Al2CuNi (space group P4/mmm, No. 123), -3% biaxial strain in the (110) plane by r2SCAN → electronic density of states near the Fermi level (within about 0.2 eV) 0.223 states/eV per atom, average band velocity magnitude at EF 9.422 10⁵ m/s
Nb3Mg (space group Pm-3n, No. 223) by PBEsol → electronic density of states near the Fermi level (within about 0.2 eV) 1.511 states/eV per atom
Na3Ag2 (space group P4/mmm), +1.5% shear strain between [100] and [001] by PBEsol → electronic density of states near the Fermi level (within about 0.2 eV) 0.283 states/eV per atom, strain energy 0.208 meV/atom, shearing stress (τ) 0.173 GPa
WNbO5 (space group I4mm, No. 107) by PBEsol → electronic density of states near the Fermi level (within about 0.2 eV) 0.276 states/eV per atom